Calculated properties

GaN, (Fe_Ga + Al_Ga) complex, charge 0, spin 5/2, about C1 symmetry, nucleus: Fe with 4 N at 1.96 to 1.97 Å, part of the defect and with the most spin
functional: DD-PBE0 on HSE06 geometries
remark: transition-metal guests' couplings missed their lab check; the orbital term is left out, and may be large
isotropic hyperfine constant a of iron-57: -14.6 MHz
anisotropic ⁵⁷Fe hyperfine coupling constant b (A∥ = a + 2b): 0.05 MHz